With r2SCAN+U, we obtain for Ni1 O6 Sc1 Te1 [P42nm, No. 102] a magnetization M of 0.00 μB per atom.
Calculations on DyAsO4 (dysprosium orthoarsenate) [I41/amd, No. 141] with r2SCAN yield an As–O nearest-neighbor distance of 1.69 Å and a Dy–O nearest-neighbor distance of 2.30 Å.